Simulation summary

HSE gives La6MnZnN2 (I4/mmm, tetragonal) (remark: doubtful) a θD from the mean sound velocity of 240.8 K.
HSE predicts that W2IrCo (I4/mmm) has a θD from the mean sound velocity of 431.3 K.
GGA-PBEsol gives Cd4MnSe2Te3 (Imm2) (remark: not the ground state) a θD from the mean sound velocity of 166.9 K.
GGA-PBEsol predicts that InHgBi2Sb2 (Pm, monoclinic) has a θD from the mean sound velocity of 125.4 K.
GGA-PBEsol gives Na2SnMg2Te4 (C2/m, monoclinic) a θD from the mean sound velocity of 132.9 K.
GFN1-xTB (tight binding) predicts that Pb4Se2STe (Cmmm, orthorhombic) has a θD from the mean sound velocity of 261.0 K.
GGA-PBEsol predicts that InGa5NPAs4 (Pmm2, orthorhombic) has a θD from the mean sound velocity of 347.1 K.
GGA-PBEsol predicts that Ag2MgGeSe2Te2 (C2, monoclinic) has a θD from the mean sound velocity of 173.8 K.